{"compound": "Ni3Pt7", "space_group": "#166", "experiment": "Pt0.7Ni0.3 (alloy, Fm-3m): formation enthalpy = -7.238 kJ/mol (298 K, solid solution, from solid Pt and Ni)", "method": "r2SCAN meta-GGA", "ΔEf [eV atom⁻¹]": -0.07}
{"compound": "Sr2Mn2OF6", "space_group": "#227", "method": "r²SCAN+rVV10", "ΔEf [eV atom⁻¹]": -3.33}
{"compound": "BiScO4", "space_group": "P4/nbm", "method": "HSE06+D3", "ΔEf [eV atom⁻¹]": -2.00}
{"compound": "Mg2HgSn3I12", "space_group": "#2", "method": "HSE06 hybrid DFT", "ΔEf [eV atom⁻¹]": -0.72}
{"compound": "CsSc4Se6", "space_group": "P2/m", "method": "r2SCAN meta-GGA", "ΔEf [eV atom⁻¹]": -1.92}
{"compound": "Ti3Au2B4", "space_group": "P-3m1", "method": "r2SCAN meta-GGA", "ΔEf [eV atom⁻¹]": -0.83}
{"compound": "K2MgTe2", "space_group": "#115", "method": "r²SCAN+rVV10", "ΔEf [eV atom⁻¹]": -1.15}
{"compound": "KLa3TeSe2", "space_group": "#129", "method": "r²SCAN+rVV10", "ΔEf [eV atom⁻¹]": -1.76}
{"compound": "CaVO2", "space_group": "#141", "method": "r²SCAN+U", "ΔEf [eV atom⁻¹]": -2.67}
{"compound": "Ti4Nb2SnB10S2", "space_group": "P-3m1", "method": "r2SCAN meta-GGA", "ΔEf [eV atom⁻¹]": -1.00}
{"compound": "SiS", "space_group": "#62", "system": "spin-paired calculation", "method": "r²SCAN+rVV10", "ΔEf [eV atom⁻¹]": -0.12}
{"compound": "Y5Ni8Cu4", "space_group": "#44", "method": "r2SCAN meta-GGA", "ΔEf [eV atom⁻¹]": -0.28}